1. gaseous SiH3(NH2), name: aminosilane: G0W0@ωB97X-D3(BJ)//ωB97X-D3(BJ) (remark: not checked against measurements) binding energy of occupied level 7 (counted from the highest, with levels of like energy grouped) 27.1 eV
2. gaseous BCl2(O2CH), name: dichloro(formato)borane: G0W0@ωB97X-D3(BJ)//ωB97X-D3(BJ) binding energy of occupied level 7 (counted from the highest, with levels of like energy grouped) 14.7 eV, binding energy of occupied level 8 (counted from the highest, with levels of like energy grouped) 15.3 eV, binding energy of occupied level 9 (counted from the highest, with levels of like energy grouped) 16.8 eV, binding energy of occupied level 10 (counted from the highest, with levels of like energy grouped) 16.9 eV, binding energy of occupied level 11 (counted from the highest, with levels of like energy grouped) 17.7 eV, binding energy of occupied level 12 (counted from the highest, with levels of like energy grouped) 19.1 eV
3. gaseous ZrCl2(OMe), name: dichloro(methoxo)zirconium: G0W0@ωB97X-D3(BJ)//ωB97X-D3(BJ) (remark: not checked against measurements) binding energy of occupied level 7 (counted from the highest, with levels of like energy grouped) 13.0 eV, binding energy of occupied level 8 (counted from the highest, with levels of like energy grouped) 16.1 eV, binding energy of occupied level 9 (counted from the highest, with levels of like energy grouped) 16.2 eV, binding energy of occupied level 10 (counted from the highest, with levels of like energy grouped) 22.7 eV, binding energy of occupied level 11 (counted from the highest, with levels of like energy grouped) 24.2 eV, binding energy of occupied level 12 (counted from the highest, with levels of like energy grouped) 30.8 eV
4. gaseous GeCl2(NH2)2, name: diaminodichlorogermane: G0W0@ωB97X-D3(BJ)//ωB97X-D3(BJ) binding energy of occupied level 7 (counted from the highest, with levels of like energy grouped) 14.4 eV, binding energy of occupied level 8 (counted from the highest, with levels of like energy grouped) 14.6 eV, binding energy of occupied level 9 (counted from the highest, with levels of like energy grouped) 17.3 eV, binding energy of occupied level 10 (counted from the highest, with levels of like energy grouped) 18.4 eV
5. gaseous W(CO)(NH3), name: ammine(carbonyl)tungsten: G0W0@ωB97X-D3(BJ)//ωB97X-D3(BJ) (remark: not checked against measurements) binding energy of occupied level 7 (counted from the highest, with levels of like energy grouped) 14.7 eV, binding energy of occupied level 8 (counted from the highest, with levels of like energy grouped) 15.1 eV, binding energy of occupied level 9 (counted from the highest, with levels of like energy grouped) 15.3 eV, binding energy of occupied level 10 (counted from the highest, with levels of like energy grouped) 15.6 eV, binding energy of occupied level 11 (counted from the highest, with levels of like energy grouped) 18.0 eV, binding energy of occupied level 12 (counted from the highest, with levels of like energy grouped) 18.5 eV
6. gaseous NC4H8, name: the neutral radical of the pyrrolidino ligand: G0W0@ωB97X-D3(BJ)//ωB97X-D3(BJ) (remark: not checked against measurements) binding energy of occupied level 7 (counted from the highest, with levels of like energy grouped) 13.6 eV, binding energy of occupied level 8 (counted from the highest, with levels of like energy grouped) 13.9 eV, binding energy of occupied level 9 (counted from the highest, with levels of like energy grouped) 14.5 eV, binding energy of occupied level 10 (counted from the highest, with levels of like energy grouped) 14.8 eV, binding energy of occupied level 11 (counted from the highest, with levels of like energy grouped) 16.2 eV, binding energy of occupied level 12 (counted from the highest, with levels of like energy grouped) 16.8 eV
7. gaseous NiCl2(NMe3), name: dichloro(trimethylamine)nickel: G0W0@ωB97X-D3(BJ)//ωB97X-D3(BJ) (remark: not checked against measurements) binding energy of occupied level 7 (counted from the highest, with levels of like energy grouped) 11.3 eV, binding energy of occupied level 8 (counted from the highest, with levels of like energy grouped) 11.3 eV, binding energy of occupied level 9 (counted from the highest, with levels of like energy grouped) 11.4 eV, binding energy of occupied level 10 (counted from the highest, with levels of like energy grouped) 11.5 eV, binding energy of occupied level 11 (counted from the highest, with levels of like energy grouped) 11.5 eV, binding energy of occupied level 12 (counted from the highest, with levels of like energy grouped) 11.8 eV
8. gaseous ReF2, name: rhenium difluoride: G0W0@ωB97X-D3(BJ)//ωB97X-D3(BJ) (remark: not checked against measurements) binding energy of occupied level 7 (counted from the highest, with levels of like energy grouped) 15.4 eV, binding energy of occupied level 8 (counted from the highest, with levels of like energy grouped) 16.0 eV, binding energy of occupied level 9 (counted from the highest, with levels of like energy grouped) 16.5 eV, binding energy of occupied level 10 (counted from the highest, with levels of like energy grouped) 35.0 eV, binding energy of occupied level 11 (counted from the highest, with levels of like energy grouped) 35.5 eV